Within r2SCAN meta-GGA, an In atom (bonded to 5 O; 3.08 Å from the defect) at an O vacancy holding one H (charge -1; as H on metal; the missing O was bonded to 3 Ga; nearest metals Ga at 1.5 Å, Ga at 1.6 Å, Ga at 2.1 Å, Ga at 2.7 Å and Ga at 3.4 Å) in a-InGaZnO (In:Ga:Zn = 1:4:1) (remark: such values missed their lab check, which had only other elements; a learned potential made the glass; metals trap two of the electrons, and in HSE06 such forms are almost never as stable as charge +1) is found to have a QCC C_Q for In-115 of 292 MHz and a quadrupolar asymmetry parameter η$_Q$ of 0.35. Within transition-state theory on r2SCAN+rVV10, a single Mo adatom on the Cu(111) surface (remark: this method missed its lab check on barriers; only a scale, as the barrier is under 3 kT) is found to have a site-to-site jump frequency per path along the easiest direction at 25 °C of 5.2e+11 s⁻¹, a site-to-site jump frequency per path along the easiest direction at 100 °C of 6.1e+11 s⁻¹, a site-to-site jump frequency per path along the easiest direction at 250 °C of 7.3e+11 s⁻¹ and a site-to-site jump frequency per path along the easiest direction at 400 °C of 8.1e+11 s⁻¹. Within CCSD(T)//ωB97X-D3(BJ), ClF(g) + e⁻ → Cl⁻(g) + F(g) (remark: not checked against measurements) is found to have a thermochemical onset at 0 K of -0.99 eV. Within HSE06 hybrid DFT, a Mo$_{Hf}$ center in m-HfO$_2$ (charge -3, spin 1/2, about C1 symmetry, nucleus: Mo with 5 O at 2.04 to 2.27 Å and 1 Hf at 2.74 Å, part of the defect and with the most spin) (remark: transition-metal guests' couplings missed their lab check; this charge is never the stable one; the orbital term is left out, and may be large) is found to have an isotropic ⁹⁵Mo hyperfine coupling a of 113 MHz and an axial ⁹⁵Mo hyperfine coupling b (A∥ = a + 2b) of 23.2 MHz.